Computed values

[r2SCAN+rVV10] amorphous HfO₂ bearing 6.7 fluorine atoms per square nanometer, surface Hf atom (bonded to 6 O, and to Cl of the adsorbate; 4.0 Å below the adsorbate-free surface's top heavy atom) beside intact adsorbed Cl2, adsorbate coverage of 0.84 per nm² (remark: one small patch, and a learned potential made the glass; the surface is metastable, as it has a lower form): shortest bond length Hf-O = 1.99 Å, longest bond length Hf-O = 2.18 Å, bond length Hf-Cl (to the adsorbate) = 3.07 Å